{"formula": "titanium nitride", "sg": "Fm-3m", "case": "Si dissolved, rich limits set by the pure elements or spontaneous vacancies, ignoring other compounds", "xc": "RPBE on r2SCAN geometries", "remark": "not checked against measurements", "Q_int (equilibrium, Ti-rich, from the most stable site) [eV]": 7.35, "Q_int (equilibrium, N-rich, from the most stable site) [eV]": 9.11}
{"formula": "tungsten carbide", "sg": "P-6m2", "case": "Mo dissolved, rich limits set by the pure elements or spontaneous vacancies, ignoring other compounds", "xc": "r2SCAN meta-GGA", "remark": "not checked against measurements", "Q_int (equilibrium, W-rich, from the most stable site) [eV]": 13.47, "Q_int (equilibrium, C-rich, from the most stable site) [eV]": 13.93}
{"formula": "Ta2N", "sg": "P-31m", "case": "dissolved Ni, rich limits set by the pure elements or spontaneous vacancies, ignoring other compounds", "xc": "r2SCAN meta-GGA", "remark": "not checked against measurements", "Q_int (equilibrium, Ta-rich, from the most stable site) [eV]": 3.07, "Q_int (equilibrium, N-rich, from the most stable site) [eV]": 4.61}
{"formula": "TiSi2", "sg": "Fddd", "case": "dissolved Ru, rich limits set by the pure elements or spontaneous vacancies, ignoring other compounds", "xc": "optB86b-vdW on r2SCAN geometries", "remark": "not checked against measurements", "Q_int (equilibrium, Ti-rich, from the most stable site) [eV]": 2.28, "Q_int (equilibrium, Si-rich, from the most stable site) [eV]": 3.93}